First-principles data

With ωB97M-V/SMD//B3LYP-D4, we obtain for the second transition state in the aqueous cleavage of the Ga-O bond of Ga(OH)2(H2O)-OSn(OH)3 (a cluster model of an oxide of In, Ga, Zn or Sn, such as IGZO or ITO) by HF (3 further explicit waters, etchant at 1 mol/L, a path on which the metal first binds the new group; at this point: Ga-O breaks) a Wiberg bond index (WBI) for the Ga-O bond to the departing group of 0.08.
Calculations on the fourth transition state in the aqueous cleavage of the Ga-O bond of Ga(OH)2(H2O)-OSi(OH)3 (a cluster model of a silicate of Ga) by H2O2 (keeping its O-O bond) (3 further explicit waters, etchant at 1 mol/L, a path on which the metal first binds the new group; at this point: Ga-O breaks) with ωB97M-V/SMD//B3LYP-D4 yield a Wiberg bond index (WBI) for the Ga-O bond to the departing group of 0.11, an IAO charge on the central Ga atom of 1.36 e and a net atomic charge of the leaving O from IAO population analysis of -0.90 e.